Simulation summary

BaCaTi₂O₆ (No. 25) by MACE-MPA-0+D3(BJ) (machine-learned potential) (remark: without LO-TO splitting) => maximum zone-center phonon frequency (no LO-TO splitting) 790 cm-1
Ag₂MgZrSeS₃ (No. 6) by PBEsol (remark: without LO-TO splitting) => maximum zone-center phonon frequency (no LO-TO splitting) 394 cm-1
TiCu₆Al₅ (No. 65) by PBEsol (remark: without LO-TO splitting) => maximum zone-center phonon frequency (no LO-TO splitting) 345 cm-1
In₃Ga₂N₃Sb₂ (No. 44) by SevenNet-0 (machine-learned potential) (remark: without LO-TO splitting) => maximum zone-center phonon frequency (no LO-TO splitting) 512 cm-1
HgIn₄Sb₄Se (No. 160) by PET-OMat-S (machine-learned potential) (remark: without LO-TO splitting) => maximum zone-center phonon frequency (no LO-TO splitting) 190 cm-1
Pd₃NiAu₂ (No. 123) by PBEsol (remark: without LO-TO splitting) => maximum zone-center phonon frequency (no LO-TO splitting) 239 cm-1
MgSc₃S (No. 63) by SevenNet-l3i5 (machine-learned potential) (remark: without LO-TO splitting) => maximum zone-center phonon frequency (no LO-TO splitting) 315 cm-1
Ni₈CuAg (No. 83) by MACE-MPA-0 (machine-learned potential) (remark: without LO-TO splitting) => maximum zone-center phonon frequency (no LO-TO splitting) 250 cm-1
ZrTi4Se10 (P-3m1) by rVV10 (remark: without LO-TO splitting) => maximum zone-center phonon frequency (no LO-TO splitting) 284 cm-1
Ni₉ZnSn₂ (No. 123) by SevenNet-0 (machine-learned potential) (remark: without LO-TO splitting) => maximum zone-center phonon frequency (no LO-TO splitting) 244 cm-1
Zr6OsNi (I4/mmm) by MACE-MPA-0 (machine-learned potential) (remark: without LO-TO splitting) => maximum zone-center phonon frequency (no LO-TO splitting) 172 cm-1
Ba₂CoAgN (No. 123) by PBEsol (remark: without LO-TO splitting) => maximum zone-center phonon frequency (no LO-TO splitting) 805 cm-1
NiAuCu3In (P-6m2) by PET-OMat-S (machine-learned potential) (remark: without LO-TO splitting) => maximum zone-center phonon frequency (no LO-TO splitting) 223 cm-1
LuHgPb (No. 194) by HSE06 (remark: without LO-TO splitting) => maximum zone-center phonon frequency (no LO-TO splitting) 122 cm-1
PuB12 (Fm-3m) by PBEsol (remark: without LO-TO splitting) => maximum zone-center phonon frequency (no LO-TO splitting) 1052 cm-1
Mn₂Pt₅Co (No. 156) by SevenNet-l3i5 (machine-learned potential) (remark: without LO-TO splitting) => maximum zone-center phonon frequency (no LO-TO splitting) 263 cm-1